| formula | theory | density of states N(E) averaged over approximately EF ± 0.2 eV [states/eV per atom] | mean carrier speed at the Fermi energy [10⁵ m/s] | spin polarization near EF [%] | highest spin moment of any atom [μ_B] |
|---|---|---|---|---|---|
| L21 Co2FeIn | SCAN | 0.766 | 3.437 | -55.14 | 3.008 |